BEEF-vdW gives the (112̄0) face of rhombohedral YScSe₂ (No. 160) (3.8 Å film) a DOS within ~0.2 eV of E_F of 0.896 states/eV per atom.
r²SCAN gives the (110) surface of La3AuZn2 (P4/mmm) (10.5 Å film) a vacuum work function of 2.9 eV.
r²SCAN gives the (112̄0) face of trigonal GaAl₃N₂P₂ (No. 156) (7.0 Å film) an ionization energy of 5.5 eV.
LDA gives a neutral yttrium self-interstitial in rhombohedral Y₈GeP₃Te₄ (No. 166) (32-atom cell, from the pure elements) (remark: doubtful: it includes the strain energy of another functional's geometry) a defect formation enthalpy ΔH_f of 3.0 eV.
r²SCAN predicts that Al substituting for Cd (next to 4 S) in Pb3Cd3S4Se2 (Cm) (1 in 9) has a length of lattice vector a of 16.47 angstrom, a cell length b of 4.245 angstrom, a c-axis lattice parameter of 10.34 angstrom, a mean dopant–neighbour distance over the 4 closest atoms of 2.268 angstrom and a change in average atomic volume of -1.008 %.
GGA-PBEsol predicts that a neutral Si-on-Ge antisite in Si3C2Ge (Pmn21) (24-atom cell, from the pure elements) has a defect formation enthalpy ΔH_f of -0.2 eV.
GGA-PBEsol gives the (100) face of monoclinic In₂Ga₂S₃Se₃ (No. 5) (4.8 Å film) a theoretical lowest direct bandgap of 0.845 eV.
HISS predicts that orthorhombic HfNb₂IrO₈ (No. 65) has a DOS within ~0.4 eV of E_F of 0.131 states/eV per atom.